Relaxed structures from a DFT study of interstitial H in amorphous In-Si-Zn oxide (In:Si:Zn = 3:1:2)

They can include metastable forms and reference structures, such as a clean host or a free molecule. Learned potentials proposed many of the starting structures, and made any amorphous part.

A periodic cell (HIn30O85Si10Zn20, charge +1), relaxed in HSE06:
146
Lattice="12.1842 0 0 0 12.1842 0 0 0 12.1842" pbc="T T T"
Si 9.531 2.416 0.114
In 11.186 10.549 0.166
O 1.358 7.45 0.502
Si 2.877 10.942 0.522
O 9.12 10.861 0.554
O 2.984 0.375 0.704
In 7.834 5.619 0.682
O 9.143 7.759 0.831
In 1.902 3.826 0.894
O 0.167 0.05 0.988
O 3.802 2.947 1.014
Zn 4.832 4.686 1.147
O 5.908 6.534 1.056
In 11.399 7.378 1.141
O 0.171 4.869 1.254
O 3.723 8.004 1.254
In 5.927 11.302 1.275
O 3.021 5.525 1.488
O 9.144 1.861 1.581
O 6.193 1.578 1.658
Si 2.437 7.039 1.66
O 6.117 9.085 1.769
In 8.255 9.32 1.833
O 11.589 9.362 1.817
Si 5.219 7.736 1.899
O 2.401 10.377 1.991
Zn 9.197 0.007 2.189
Zn 11.879 1.571 2.313
O 8.623 5.172 2.465
In 3.364 1.319 2.6
O 1.596 2.558 2.622
O 5.972 4.118 2.712
O 7.556 11.247 2.693
In 0.505 10.877 2.785
Si 6.056 2.511 2.991
Zn 9.118 3.383 2.977
O 4.772 11.69 2.985
Zn 11.799 4.834 3.121
O 11.095 6.677 3.101
O 1.827 7.337 3.12
O 11.015 3.04 3.196
O 10.948 12.048 3.192
O 4.873 7.208 3.42
O 8.607 8.476 3.623
Zn 3.45 10.518 3.654
O 4.786 2.117 3.869
O 7.472 2.375 3.875
O 2.082 0.092 4.003
In 9.017 6.448 4.028
Zn 2.031 3.755 4.145
Zn 6.309 11.503 4.247
In 5.557 5.338 4.315
In 11.872 7.939 4.535
O 3.406 5.066 4.729
In 3.127 7.238 4.813
O 0.123 10.024 4.758
O 0.423 4.517 4.945
O 9.338 4.477 4.935
O 9.526 1.351 5.136
Zn 11.324 2.911 5.121
O 7.114 6.529 5.054
O 3.242 9.391 5.124
Si 7.982 1.687 5.29
In 10.763 11.775 5.269
Si 1.745 0.891 5.415
In 7.947 9.039 5.444
O 0.14 1.244 5.495
O 2.553 2.3 5.516
O 10.141 7.461 5.594
O 6.142 10.109 5.609
O 6.957 0.523 5.659
O 1.256 7.5 5.853
O 9.145 10.638 5.904
O 5.594 4.514 6.29
Si 9.01 4.093 6.433
In 1.518 9.769 6.372
O 7.928 2.843 6.496
Zn 0.967 5.633 6.478
In 3.736 3.732 6.555
O 1.917 12.056 6.674
O 4.418 7.346 6.783
In 4.676 9.428 6.885
O 10.41 3.422 7.014
In 6.449 6.331 7.037
Zn 9.608 7.223 7.341
O 7.714 8.098 7.323
O 8.524 5.294 7.401
Zn 6.45 11.923 7.412
O 11.072 11.856 7.424
O 2.516 5.095 7.632
Zn 9.151 11.502 7.604
Zn 0.232 1.001 7.772
O 5.595 1.437 7.927
O 11.809 5.463 7.895
O 2.943 9.812 7.906
O 0.19 9.25 7.965
Si 11.346 3.956 8.274
Zn 7.418 2.172 8.384
O 3.339 2.532 8.389
O 0.355 2.865 8.37
H 0.851 8.724 8.495
O 5.835 10.406 8.487
O 7.987 0.379 8.675
Zn 2.478 11.463 8.694
In 3.554 6.697 8.761
Zn 7.503 9.354 8.773
Si 4.462 1.558 9.033
O 5.789 6.262 8.992
O 9.899 7.021 9.178
O 9.224 10.267 9.201
In 11.383 10.596 9.214
O 1.631 7.62 9.431
O 0.846 12.163 9.405
O 7.286 3.67 9.466
In 2.039 3.857 9.453
O 3.913 0.155 9.634
O 10.409 3.982 9.592
In 8.711 5.155 9.581
In 11.975 6.764 9.725
In 5.565 4.528 10.182
O 3.61 5.034 10.205
O 4.246 8.076 10.274
O 4.989 2.287 10.436
Zn 5.248 10.912 10.357
O 0.69 5.001 10.46
Zn 6.087 7.592 10.588
O 7.348 9.053 10.69
In 8.569 11.714 10.693
O 11.216 9.099 10.825
O 10.772 11.936 10.777
O 7.76 6.361 10.94
In 9.255 8.103 10.925
In 0.338 0.928 11.221
O 8.581 1.632 11.245
O 1.733 2.524 11.242
In 2.459 8.438 11.168
O 10.858 6.498 11.536
O 6.549 12.021 11.519
O 1.85 10.378 11.584
Zn 3.499 1.779 11.665
In 11.316 4.463 11.669
In 6.622 2.037 11.858
O 11.145 2.344 12.042
O 6.318 4.111 12.097
O 9.246 4.017 12.152
O 4.377 10.529 12.181

A periodic cell (HIn30O85Si10Zn20, charge +1), relaxed in r2SCAN:
146
Lattice="12.1842 0 0 0 12.1842 0 0 0 12.1842" pbc="T T T"
O 4.489 10.509 0.017
Si 9.508 2.434 0.123
In 11.134 10.577 0.19
O 1.351 7.453 0.537
Si 2.971 10.928 0.467
O 9.076 10.892 0.564
O 3.037 0.362 0.66
In 7.838 5.659 0.679
In 1.893 3.868 0.834
O 9.125 7.755 0.829
O 0.208 0.025 0.955
O 3.798 2.973 0.964
Zn 4.826 4.708 1.122
O 5.903 6.553 1.058
In 11.388 7.371 1.145
O 3.72 8.004 1.236
O 0.163 4.929 1.263
In 5.973 11.375 1.298
O 3.014 5.535 1.546
O 6.162 1.58 1.641
O 9.059 1.889 1.578
Si 2.432 7.054 1.707
O 6.119 9.108 1.813
In 8.254 9.337 1.844
O 11.58 9.365 1.824
Si 5.222 7.761 1.905
O 2.421 10.341 1.901
Zn 9.183 0.045 2.218
Zn 11.89 1.584 2.288
O 8.633 5.188 2.462
In 3.365 1.343 2.558
O 1.579 2.574 2.567
O 5.978 4.136 2.672
O 7.563 11.276 2.743
In 0.532 10.888 2.76
Si 6.05 2.53 2.975
Zn 9.102 3.399 2.97
O 4.76 11.698 2.997
Zn 11.791 4.841 3.121
O 11.102 6.686 3.12
O 10.943 12.065 3.135
O 10.999 3.054 3.153
O 1.825 7.4 3.16
O 4.85 7.234 3.425
O 8.643 8.499 3.632
Zn 3.433 10.507 3.625
O 2.075 0.08 3.918
O 4.772 2.153 3.858
O 7.459 2.4 3.865
In 9.042 6.458 4.035
Zn 2.015 3.786 4.089
In 5.544 5.349 4.291
Zn 6.274 11.506 4.267
In 11.915 7.957 4.549
O 3.391 5.069 4.715
O 0.137 10.057 4.751
O 0.408 4.516 4.937
O 9.35 4.471 4.936
In 3.131 7.267 4.869
O 7.117 6.548 5.033
O 9.521 1.364 5.094
Zn 11.292 2.914 5.088
O 3.232 9.453 5.159
In 10.782 11.793 5.24
Si 1.707 0.901 5.322
O 0.108 1.25 5.337
Si 7.976 1.694 5.271
O 2.523 2.306 5.436
In 7.957 9.051 5.454
O 6.946 0.537 5.643
O 10.161 7.472 5.608
O 6.156 10.155 5.681
O 1.268 7.498 5.906
O 9.161 10.659 5.901
O 5.602 4.499 6.267
Si 9.017 4.081 6.437
In 1.512 9.903 6.422
O 7.924 2.839 6.492
In 3.737 3.686 6.512
Zn 0.973 5.62 6.466
O 1.861 12.094 6.603
O 4.424 7.363 6.766
In 4.651 9.462 6.934
O 10.413 3.389 7.011
In 6.473 6.319 7.02
Zn 9.64 7.233 7.346
O 7.735 8.088 7.33
O 8.537 5.288 7.405
Zn 6.479 11.87 7.372
O 11.126 11.868 7.418
O 2.53 5.067 7.613
Zn 9.189 11.521 7.594
Zn 0.427 0.896 7.787
O 5.577 1.361 7.914
O 11.858 5.396 7.92
O 0.166 9.219 7.955
O 2.919 9.819 7.99
Si 11.364 3.885 8.27
Zn 7.38 2.152 8.363
O 3.314 2.475 8.357
O 0.372 2.789 8.38
H 0.844 8.695 8.466
O 5.852 10.396 8.517
O 7.999 0.374 8.652
In 3.562 6.688 8.724
Zn 7.514 9.34 8.768
Si 4.435 1.497 9.017
O 5.79 6.249 8.966
O 9.921 7.008 9.169
O 9.231 10.247 9.186
In 11.378 10.587 9.216
Zn 2.49 11.085 9.321
In 2.044 3.842 9.432
O 1.658 7.599 9.438
O 7.291 3.644 9.46
O 0.872 12.087 9.464
O 10.441 3.942 9.604
In 8.731 5.127 9.592
O 3.933 0.125 9.731
In 11.998 6.734 9.717
In 5.551 4.516 10.154
O 3.593 5.052 10.222
O 4.295 8.086 10.24
O 4.983 2.306 10.385
Zn 5.349 10.868 10.39
O 0.747 4.999 10.533
Zn 6.116 7.581 10.562
O 7.333 9.092 10.7
In 8.563 11.733 10.669
O 10.742 11.96 10.771
O 7.763 6.387 10.912
In 9.262 8.121 10.909
O 11.231 9.114 10.853
In 0.306 0.954 11.21
O 8.601 1.659 11.213
O 1.734 2.511 11.219
In 2.528 8.316 11.214
O 2.063 10.374 11.395
O 10.845 6.504 11.52
O 6.573 12.063 11.509
Zn 3.511 1.775 11.624
In 11.311 4.467 11.679
In 6.622 2.064 11.822
O 11.14 2.35 12.126
O 9.231 4.041 12.128
O 6.319 4.139 12.082

A periodic cell (HIn30O85Si10Zn20, charge +1), relaxed in HSE06:
146
Lattice="12.1842 0 0 0 12.1842 0 0 0 12.1842" pbc="T T T"
O 4.505 10.523 0.024
Si 9.52 2.439 0.118
In 11.105 10.585 0.175
O 1.369 7.447 0.544
Si 2.981 10.917 0.469
O 9.064 10.885 0.567
O 3.027 0.348 0.663
In 7.83 5.635 0.69
O 9.145 7.762 0.844
O 0.187 0.014 0.945
In 1.897 3.836 0.868
O 3.796 2.949 0.977
Zn 4.829 4.688 1.131
O 5.915 6.53 1.08
In 11.398 7.39 1.161
O 3.739 7.986 1.247
O 0.18 4.903 1.261
In 5.986 11.361 1.298
O 3.019 5.518 1.524
O 6.184 1.576 1.629
O 9.095 1.879 1.57
Si 2.453 7.037 1.704
O 6.128 9.084 1.803
In 8.25 9.322 1.848
O 11.583 9.379 1.792
Si 5.234 7.738 1.919
O 2.415 10.336 1.897
Zn 9.183 0.033 2.204
Zn 11.894 1.575 2.333
O 8.633 5.197 2.47
In 3.37 1.32 2.555
O 1.593 2.554 2.585
O 5.966 4.119 2.688
In 0.523 10.874 2.743
O 7.561 11.261 2.737
Si 6.054 2.513 2.965
Zn 9.111 3.402 2.958
O 4.767 11.678 2.983
Zn 11.788 4.861 3.12
O 11.106 6.713 3.129
O 10.952 12.054 3.14
O 11.003 3.069 3.153
O 1.851 7.372 3.154
O 4.863 7.217 3.438
O 8.57 8.484 3.648
Zn 3.429 10.498 3.617
O 4.784 2.114 3.838
O 7.469 2.396 3.848
O 2.089 0.075 3.921
In 9.018 6.464 4.045
Zn 2.023 3.772 4.109
In 5.528 5.317 4.309
Zn 6.273 11.516 4.268
In 11.895 7.96 4.585
O 3.393 5.072 4.729
O 0.15 10.047 4.74
O 0.418 4.519 4.93
O 9.389 4.49 4.948
In 3.131 7.266 4.862
O 7.109 6.463 5.044
O 9.525 1.376 5.1
Zn 11.293 2.938 5.09
O 3.241 9.442 5.16
In 10.801 11.817 5.238
Si 1.711 0.905 5.312
O 0.119 1.265 5.297
Si 7.982 1.706 5.26
O 2.539 2.3 5.448
In 7.986 9.104 5.471
O 6.954 0.554 5.637
O 10.135 7.498 5.607
O 6.164 10.176 5.706
O 1.266 7.491 5.889
O 9.18 10.701 5.896
O 5.566 4.496 6.297
Si 9.025 4.092 6.436
In 1.529 9.917 6.409
O 7.919 2.863 6.466
In 3.716 3.691 6.538
Zn 0.971 5.618 6.466
O 1.842 12.104 6.595
O 4.42 7.368 6.786
In 4.658 9.456 6.938
O 10.402 3.387 7.029
In 6.455 6.318 7.017
Zn 9.604 7.215 7.347
O 7.723 8.096 7.305
O 8.537 5.29 7.407
Zn 6.46 11.881 7.371
O 11.137 11.897 7.41
O 2.519 5.066 7.624
Zn 9.204 11.603 7.582
Zn 0.443 0.902 7.806
O 5.542 1.365 7.904
O 11.84 5.396 7.905
O 0.188 9.267 7.951
O 2.931 9.851 7.967
Zn 7.338 2.181 8.32
Si 11.354 3.892 8.281
O 3.298 2.478 8.376
O 0.361 2.798 8.391
H 0.839 8.724 8.464
O 5.853 10.392 8.523
O 7.973 0.411 8.635
In 3.559 6.674 8.73
Zn 7.537 9.358 8.756
Si 4.422 1.502 9.023
O 5.803 6.242 8.967
O 9.924 7.002 9.176
O 9.22 10.317 9.152
In 11.357 10.602 9.206
Zn 2.478 11.084 9.325
O 7.279 3.653 9.448
In 2.035 3.838 9.444
O 1.641 7.598 9.437
O 0.858 12.085 9.487
O 10.43 3.962 9.61
In 8.719 5.122 9.584
O 3.922 0.132 9.734
In 11.994 6.717 9.7
In 5.554 4.513 10.154
O 3.602 5.03 10.194
O 4.275 8.032 10.254
O 4.984 2.296 10.389
Zn 5.35 10.912 10.383
O 0.717 4.987 10.498
Zn 6.123 7.577 10.544
In 8.569 11.766 10.647
O 7.379 9.04 10.67
O 11.189 9.148 10.834
O 10.729 11.973 10.767
O 7.782 6.354 10.933
In 9.274 8.083 10.931
In 0.296 0.956 11.222
O 8.591 1.677 11.219
O 1.726 2.514 11.236
In 2.514 8.296 11.208
O 2.095 10.35 11.391
O 10.888 6.527 11.535
O 6.593 12.059 11.51
Zn 3.499 1.769 11.628
In 11.315 4.483 11.69
In 6.622 2.06 11.819
O 11.14 2.363 12.087
O 6.312 4.125 12.075
O 9.246 4.045 12.153

A periodic cell (HIn30O85Si10Zn20, charge +1), relaxed in r2SCAN:
146
Lattice="12.1842 0 0 0 12.1842 0 0 0 12.1842" pbc="T T T"
O 9.346 4.09 0.046
O 4.397 10.53 0.123
Si 9.577 2.479 0.155
In 11.271 10.581 0.345
O 1.399 7.445 0.482
In 7.928 5.655 0.632
Si 2.896 10.943 0.63
O 9.202 10.897 0.709
O 2.964 0.386 0.759
In 1.955 3.821 0.847
O 9.194 7.832 0.798
O 5.936 6.64 0.871
O 3.855 2.92 0.973
In 11.431 7.395 0.983
O 0.196 0.112 1.097
Zn 4.877 4.661 1.131
O 0.209 4.888 1.14
O 3.752 8.046 1.248
In 5.982 11.333 1.357
O 3.08 5.532 1.5
O 9.162 1.904 1.623
Si 2.485 7.05 1.635
O 6.195 1.568 1.766
Si 5.27 7.78 1.839
O 6.209 9.11 1.817
In 8.359 9.347 1.948
O 11.721 9.296 2.017
O 2.441 10.398 2.118
Zn 9.216 0.072 2.338
Zn 11.885 1.596 2.357
O 8.518 5.224 2.51
In 3.39 1.352 2.629
O 1.615 2.603 2.614
O 5.991 4.114 2.734
O 7.599 11.26 2.839
In 0.589 10.966 2.945
Zn 9.096 3.433 3.014
Zn 11.839 4.798 3.001
O 11.097 6.626 2.981
O 4.758 11.719 3.041
Si 6.068 2.517 3.088
O 1.867 7.351 3.111
O 11.007 3.044 3.235
O 10.967 12.011 3.3
O 4.951 7.209 3.352
O 8.9 8.559 3.758
Zn 3.463 10.576 3.827
O 4.782 2.153 3.966
O 7.472 2.332 3.976
In 9.121 6.467 4.045
O 2.137 0.143 4.12
Zn 2.11 3.844 4.082
In 12.11 7.985 4.16
In 5.684 5.423 4.293
Zn 6.253 11.562 4.305
O 3.492 5.12 4.702
In 3.219 7.269 4.833
O 9.266 4.461 4.894
O 0.461 4.573 4.852
O 0.154 10.001 4.889
O 7.191 6.749 5.04
Zn 11.455 2.951 5.137
O 9.473 1.113 5.17
O 3.134 9.387 5.22
Si 7.978 1.586 5.375
In 7.735 8.986 5.398
In 10.793 11.647 5.393
Si 1.772 1.002 5.507
O 0.139 1.248 5.513
O 2.528 2.451 5.506
O 5.987 10.05 5.492
O 10.478 7.29 5.684
O 6.938 0.435 5.787
O 1.259 7.427 5.775
O 5.723 4.598 6.244
H 10.856 6.544 6.187
O 9.34 10.194 6.241
Si 9.001 4.065 6.413
Zn 1.084 5.575 6.421
In 3.848 3.788 6.514
O 7.995 2.757 6.556
In 1.285 9.376 6.669
O 4.468 7.392 6.794
O 1.994 0.171 6.871
O 10.46 3.446 6.93
In 4.559 9.503 6.912
In 6.561 6.393 7.079
O 8.494 5.291 7.305
O 7.731 8.187 7.362
Zn 9.955 8.418 7.357
O 11.091 11.853 7.527
O 2.602 5.145 7.599
Zn 6.468 11.951 7.599
O 11.799 5.521 7.721
Zn 0.273 1.02 7.828
Zn 9.193 11.403 7.754
O 5.72 1.485 8.043
O 11.839 8.975 7.988
O 2.802 9.859 7.981
Si 11.388 4.016 8.204
O 0.398 2.918 8.323
O 3.503 2.684 8.385
O 5.752 10.405 8.487
Zn 7.575 2.188 8.559
Zn 2.554 11.611 8.673
O 8.075 0.348 8.774
In 3.639 6.739 8.786
Zn 7.409 9.333 8.838
O 5.808 6.33 9.041
O 9.878 7.257 9.013
Si 4.535 1.642 9.093
In 11.485 10.565 9.343
O 7.397 3.808 9.432
In 2.107 3.923 9.425
In 8.787 5.391 9.398
O 1.784 7.602 9.403
O 9.221 10.144 9.418
O 10.398 4.058 9.49
In 11.994 6.969 9.456
O 0.853 12.132 9.478
O 3.837 0.34 9.743
In 5.631 4.527 10.19
O 0.658 5.102 10.222
O 3.666 5.11 10.277
O 4.35 8.329 10.335
O 5.079 2.372 10.491
Zn 5.312 10.245 10.533
Zn 6.085 7.487 10.818
O 7.117 9.168 10.76
In 8.602 11.743 10.839
O 7.853 6.477 10.906
In 9.287 8.232 10.865
O 10.792 11.923 10.883
O 11.344 9.127 11.021
In 2.433 8.501 11.128
O 1.77 2.561 11.203
In 0.363 0.947 11.271
O 8.617 1.715 11.271
O 10.861 6.549 11.356
In 11.364 4.519 11.506
Zn 3.512 1.676 11.61
O 1.829 10.399 11.715
O 6.627 12.049 11.657
In 6.639 2.033 11.963
O 11.187 2.393 12.039
O 6.405 4.147 12.136

A periodic cell (HIn30O85Si10Zn20, charge +1), relaxed in HSE06:
146
Lattice="12.1842 0 0 0 12.1842 0 0 0 12.1842" pbc="T T T"
Si 9.581 2.487 0.145
O 9.351 4.096 0.051
O 4.418 10.526 0.136
In 11.23 10.61 0.335
O 1.403 7.43 0.503
In 7.908 5.617 0.631
Si 2.912 10.928 0.634
O 9.184 10.91 0.714
O 2.973 0.367 0.769
O 9.22 7.875 0.786
In 1.962 3.783 0.86
O 5.943 6.639 0.861
O 3.853 2.897 0.969
In 11.424 7.447 0.986
O 0.179 0.118 1.077
Zn 4.869 4.636 1.143
O 0.227 4.835 1.123
O 3.757 8.025 1.259
In 5.991 11.329 1.363
O 3.074 5.512 1.505
O 9.206 1.908 1.617
Si 2.493 7.031 1.647
O 6.22 1.586 1.767
Si 5.278 7.768 1.84
O 6.215 9.097 1.813
In 8.354 9.348 1.945
O 11.716 9.33 1.978
O 2.436 10.397 2.12
Zn 9.211 0.076 2.337
Zn 11.893 1.588 2.397
O 8.543 5.235 2.497
In 3.398 1.336 2.626
O 1.637 2.589 2.627
O 5.997 4.124 2.747
O 7.596 11.252 2.835
In 0.581 10.947 2.926
Zn 9.11 3.436 3.02
Zn 11.842 4.809 2.981
O 11.111 6.65 2.97
O 4.767 11.716 3.036
Si 6.072 2.525 3.086
O 1.88 7.339 3.12
O 11.018 3.057 3.254
O 4.966 7.195 3.35
O 10.988 12.007 3.306
O 8.857 8.545 3.752
Zn 3.455 10.586 3.826
O 4.778 2.16 3.942
O 7.471 2.341 3.979
In 9.112 6.473 4.039
O 2.149 0.147 4.132
Zn 2.137 3.845 4.087
In 12.132 7.954 4.183
In 5.686 5.42 4.309
Zn 6.26 11.551 4.31
O 3.507 5.141 4.716
O 0.492 4.602 4.832
In 3.234 7.274 4.833
O 9.27 4.481 4.898
O 0.165 9.975 4.872
Zn 11.496 2.997 5.149
O 7.187 6.734 5.05
O 9.439 1.062 5.156
O 3.158 9.373 5.213
Si 7.967 1.582 5.372
In 7.737 8.978 5.41
In 10.794 11.641 5.387
Si 1.779 1.019 5.506
O 0.15 1.271 5.496
O 2.547 2.462 5.513
O 6.004 10.048 5.516
O 10.483 7.285 5.675
O 6.907 0.457 5.789
O 1.279 7.434 5.779
H 10.839 6.535 6.182
O 9.341 10.19 6.238
O 5.709 4.608 6.256
Si 9.012 4.073 6.413
Zn 1.087 5.583 6.429
O 8.018 2.756 6.547
In 3.842 3.809 6.529
In 1.282 9.37 6.663
O 4.469 7.396 6.822
O 1.986 0.209 6.879
O 10.472 3.469 6.932
In 4.558 9.495 6.91
In 6.555 6.391 7.088
O 8.484 5.285 7.308
O 7.73 8.175 7.358
Zn 9.966 8.421 7.358
O 11.096 11.853 7.504
O 2.603 5.152 7.608
Zn 6.448 11.954 7.609
O 11.784 5.541 7.701
Zn 0.268 1.029 7.82
Zn 9.205 11.419 7.751
O 2.793 9.88 7.947
O 11.847 8.993 7.99
O 5.702 1.482 8.051
Si 11.394 4.043 8.223
O 0.389 2.929 8.318
O 3.517 2.718 8.394
Zn 7.559 2.197 8.537
O 5.74 10.39 8.485
Zn 2.529 11.619 8.672
O 8.063 0.352 8.763
In 3.64 6.733 8.8
Zn 7.41 9.335 8.83
O 9.882 7.26 9.028
Si 4.525 1.656 9.099
O 5.81 6.314 9.053
In 11.468 10.571 9.344
O 7.38 3.812 9.425
In 2.104 3.921 9.429
In 8.771 5.389 9.391
In 11.99 6.964 9.446
O 1.78 7.581 9.429
O 9.205 10.16 9.417
O 10.376 4.077 9.483
O 0.823 12.128 9.487
O 3.794 0.376 9.742
O 0.597 5.061 10.143
In 5.618 4.508 10.183
O 3.662 5.1 10.267
O 4.333 8.294 10.354
O 5.082 2.364 10.497
Zn 5.305 10.162 10.541
O 7.115 9.131 10.746
Zn 6.094 7.453 10.835
In 8.593 11.765 10.83
O 7.886 6.459 10.924
In 9.293 8.227 10.867
O 10.765 11.937 10.87
O 11.321 9.164 11.018
In 2.425 8.474 11.147
O 1.762 2.557 11.206
In 0.336 0.958 11.262
O 8.599 1.731 11.28
O 10.914 6.574 11.37
In 11.361 4.538 11.509
Zn 3.491 1.648 11.599
O 1.871 10.374 11.709
O 6.647 12.059 11.685
In 6.632 2.03 11.967
O 11.175 2.409 11.984
O 6.39 4.141 12.129

A periodic cell (HIn30O85Si10Zn20, charge +1), relaxed in r2SCAN:
146
Lattice="12.1842 0 0 0 12.1842 0 0 0 12.1842" pbc="T T T"
O 9.332 4.059 0.04
O 4.399 10.549 0.069
Si 9.596 2.455 0.159
In 11.285 10.566 0.325
O 1.418 7.482 0.493
Si 2.903 10.967 0.607
O 2.989 0.412 0.743
In 7.924 5.655 0.655
O 9.203 10.882 0.683
O 9.208 7.786 0.832
In 1.939 3.86 0.896
In 11.45 7.364 1.01
O 0.211 0.102 1.103
O 3.851 2.975 1.062
O 5.954 6.548 1.078
Zn 4.894 4.701 1.185
O 0.181 4.92 1.163
O 3.783 8.049 1.288
In 5.987 11.293 1.339
O 3.062 5.559 1.539
O 9.201 1.881 1.63
O 6.22 1.557 1.736
Si 2.49 7.086 1.658
O 6.223 9.092 1.824
Si 5.281 7.766 1.916
In 8.375 9.326 1.94
O 11.711 9.296 1.994
O 2.456 10.413 2.093
Zn 9.229 0.046 2.317
Zn 11.893 1.579 2.381
O 8.572 5.207 2.509
O 1.61 2.598 2.634
In 3.392 1.346 2.651
O 6.015 4.094 2.767
O 7.601 11.25 2.814
In 0.592 10.939 2.928
Zn 9.116 3.42 3.012
Zn 11.829 4.796 3.036
O 11.108 6.629 3.017
O 4.764 11.689 3.02
Si 6.098 2.492 3.076
O 1.866 7.393 3.132
O 11.02 3.035 3.251
O 10.974 12.001 3.295
O 4.938 7.256 3.449
O 8.898 8.557 3.763
Zn 3.464 10.557 3.821
O 7.516 2.309 3.949
O 4.832 2.092 3.965
O 2.151 0.13 4.112
Zn 2.108 3.838 4.107
In 9.122 6.465 4.051
In 12.115 7.971 4.207
In 5.672 5.414 4.31
Zn 6.253 11.563 4.289
O 3.49 5.108 4.722
O 9.287 4.469 4.909
O 0.463 4.56 4.882
In 3.223 7.27 4.863
O 0.173 9.994 4.882
O 7.197 6.737 5.043
O 9.517 1.134 5.201
Zn 11.444 2.938 5.156
O 3.141 9.4 5.243
Si 8.012 1.592 5.363
In 7.748 9.002 5.404
In 10.82 11.642 5.386
Si 1.79 0.985 5.501
O 0.163 1.247 5.505
O 2.564 2.425 5.504
O 6.003 10.079 5.526
O 10.472 7.298 5.709
O 6.967 0.44 5.756
O 1.272 7.416 5.808
H 10.84 6.552 6.22
O 9.352 10.22 6.221
O 5.721 4.586 6.261
Si 9.007 4.072 6.423
Zn 1.092 5.562 6.448
O 7.995 2.765 6.543
In 3.859 3.756 6.542
In 1.308 9.378 6.678
O 4.471 7.392 6.806
O 2.004 0.141 6.857
In 4.58 9.5 6.938
O 10.458 3.444 6.951
In 6.569 6.4 7.072
O 8.487 5.282 7.328
O 7.729 8.212 7.366
Zn 9.955 8.445 7.384
O 11.124 11.869 7.515
Zn 6.489 11.983 7.549
O 2.614 5.109 7.618
O 11.803 5.523 7.741
Zn 9.216 11.456 7.723
Zn 0.287 1.038 7.824
O 5.729 1.527 8.025
O 11.849 8.991 7.973
O 2.824 9.843 8.005
Si 11.384 4.021 8.223
O 0.394 2.923 8.34
O 3.439 2.58 8.411
Zn 7.585 2.207 8.538
O 5.793 10.455 8.504
Zn 2.546 11.604 8.654
O 8.073 0.37 8.759
In 3.638 6.719 8.802
Zn 7.448 9.388 8.842
O 5.84 6.311 9.02
O 9.875 7.254 9.028
Si 4.549 1.61 9.091
O 9.279 10.197 9.327
In 11.502 10.577 9.326
In 2.103 3.904 9.446
In 8.773 5.392 9.421
O 1.768 7.597 9.408
O 7.41 3.777 9.493
O 10.392 4.064 9.505
In 11.991 6.971 9.479
O 0.887 12.165 9.478
O 3.986 0.197 9.674
In 5.658 4.559 10.22
O 0.662 5.094 10.247
O 3.681 5.063 10.268
O 4.331 8.213 10.293
Zn 5.268 10.859 10.438
O 5.052 2.332 10.507
Zn 6.124 7.631 10.66
O 7.309 9.176 10.768
In 8.63 11.703 10.81
O 7.801 6.457 10.926
In 9.296 8.207 10.894
O 10.826 11.922 10.882
O 11.334 9.121 10.992
In 2.469 8.512 11.114
O 1.786 2.576 11.247
In 0.395 0.944 11.291
O 8.636 1.66 11.292
O 10.86 6.543 11.373
In 11.354 4.513 11.515
O 6.594 12.03 11.585
Zn 3.547 1.802 11.704
O 1.838 10.415 11.692
In 6.672 2.047 11.941
O 11.205 2.389 12.034
O 6.394 4.134 12.156
